First-principles data

r2SCANh predicts that Cr1 Nb12 O9 (space group No. 107) has a calculated density of 7.41 g/cm³ and a signed distance to the hull of all other phases (positive above) of 76 meV atom⁻¹.
r2SCAN meta-GGA predicts that Co1 Cs1 H3 K1 (space group No. 2) has a calculated density of 2.83 g/cm³, a signed distance to the hull of all other phases (positive above) of 117 meV atom⁻¹, an atomisation energy per atom of 2.35 eV per atom and an electronic DOS g(E_F) of 0.05 per eV per atom.
r2SCAN meta-GGA gives Zn2MoO5 (space group Pnnm) a calculated density of 4.33 g/cm³, a signed distance to the hull of all other phases (positive above) of 77 meV atom⁻¹ and an atomisation energy per atom of 4.67 eV per atom.
r2SCAN meta-GGA gives Hf1 N3 Ni1 Y1 (space group No. 12) a calculated density of 8.95 g/cm³, a signed distance to the hull of all other phases (positive above) of 20 meV atom⁻¹ and an electronic DOS g(E_F) of 0.02 per eV per atom.
r2SCAN+rVV10 gives F1 Ge2 S4 (space group No. 15) a calculated density of 2.71 g/cm³, a signed distance to the hull of all other phases (positive above) of 44 meV atom⁻¹ and an atomisation energy per atom of 3.76 eV per atom.
r2SCAN meta-GGA predicts that Be3 Zr1 (space group No. 166) has a calculated density of 4.14 g/cm³, a signed distance to the hull of all other phases (positive above) of 54 meV atom⁻¹, an atomisation energy per atom of 4.45 eV per atom and an electronic DOS g(E_F) of 0.31 per eV per atom.
r2SCAN meta-GGA predicts that Si1 W9 (space group No. 65) has a calculated density of 17.93 g/cm³, a signed distance to the hull of all other phases (positive above) of 97 meV atom⁻¹, an atomisation energy per atom of 7.59 eV per atom and an electronic DOS g(E_F) of 0.46 per eV per atom.
r2SCAN meta-GGA gives B4 Cr5 (space group No. 71) a calculated density of 6.40 g/cm³, a signed distance to the hull of all other phases (positive above) of 48 meV atom⁻¹, an atomisation energy per atom of 5.02 eV per atom and an electronic DOS g(E_F) of 0.55 per eV per atom.
r2SCAN+U gives Cu5 Fe1 Ga2 O13 Rh4 (space group No. 187) a calculated density of 6.57 g/cm³ and a signed distance to the hull of all other phases (positive above) of 36 meV atom⁻¹.
r2SCAN+D4 gives Br2 Lu2 Si1 (space group No. 164) a calculated density of 6.54 g/cm³ and a signed distance to the hull of all other phases (positive above) of -8 meV atom⁻¹.
r2SCAN meta-GGA gives Al1 La1 O5 Zr1 (space group No. 15) a calculated density of 5.12 g/cm³ and an atomisation energy per atom of 7.03 eV per atom.
r2SCAN+rVV10 predicts that F1 O4 Sn2 V1 (space group No. 14) has a calculated density of 5.76 g/cm³, a signed distance to the hull of all other phases (positive above) of 31 meV atom⁻¹, an atomisation energy per atom of 5.21 eV per atom and an electronic DOS g(E_F) of 0.08 per eV per atom.
r2SCAN meta-GGA predicts that Al1 B1 Ga1 N3 (space group No. 4) has a calculated density of 4.18 g/cm³ and a signed distance to the hull of all other phases (positive above) of 108 meV atom⁻¹.
r2SCAN meta-GGA predicts that Ba1 Cr5 Fe3 (space group No. 164) has a calculated density of 5.98 g/cm³, an atomisation energy per atom of 3.54 eV per atom and an electronic DOS g(E_F) of 0.278 per eV per atom.
r2SCAN+U gives Mn2 Mo1 O6 (space group No. 2) a calculated density of 4.72 g/cm³ and a signed distance to the hull of all other phases (positive above) of 62 meV atom⁻¹.
r2SCAN meta-GGA predicts that Gd3 O12 Y5 (space group No. 1) has a calculated density of 6.04 g/cm³, a signed distance to the hull of all other phases (positive above) of 1 meV atom⁻¹ and an atomisation energy per atom of 7.15 eV per atom.